Calculated properties

## Sb2S3 (antimony trisulfide) in P-3m1, sheet, 1 layer
DFT-LDA results
ionization energy: 5.96 eV